1. Mn-Pd-Ag compound MnPd₂Ag in I4/mmm, (100) face: r2SCAN vacuum work function 4.53 eV
2. Nd-Rh-Sn compound Nd₂Rh₄Sn₃ in Cmce, (110) face: r2SCAN vacuum work function 3.92 eV
3. fcc In(311): r²SCAN+rVV10 vacuum work function 4.04 eV [measured: In (I4/mmm): work function = 4.15 eV (polycrystal)]
4. cadmium tungsten nitride (CdWN₂) in P6₃/mmc, (112̄8) face: r2SCAN vacuum work function 4.47 eV
5. iron silicide (Fe₁₃Si₂) in P1̄, (011̄) face: r2SCAN vacuum work function 4.05 eV
6. antiperovskite Ti₃TlN(110): r2SCAN vacuum work function 3.67 eV
7. FeGe in C2/m, (110) surface: r2SCAN vacuum work function 4.77 eV
8. zirconium tin silicide (Zr₅Sn₃Si) in P6₃/mcm, (112̄0) face: r²SCAN+rVV10 vacuum work function 4.11 eV
9. ordered Ta₀.₇₅Nb₀.₂₅C(201) in Cmmm: r2SCAN vacuum work function 3.57 eV
10. NaIn2Ga in Pnma, (110) surface: r²SCAN+rVV10 vacuum work function 3.82 eV
11. Sb₈Se₃(011̄5) in R3̄m: r²SCAN+rVV10 vacuum work function 4.35 eV
12. hafnium gallium oxide (Hf₃GaO) in Cmcm, (010) face: PBEsol vacuum work function 3.70 eV
13. Pr-Pt-In compound Pr₂Pt₂In in P4/mbm, (201) face: PBEsol vacuum work function 3.43 eV
14. silver telluride (AgTe₃) in Im3̄m, (211) face: r2SCAN vacuum work function 4.80 eV
15. Ni2NbGa in P63/mmc, (10-13) surface: r2SCAN vacuum work function 4.32 eV
16. Dy-Tl compound Dy₂Tl in Pmmn, (011) face: r2SCAN vacuum work function 3.44 eV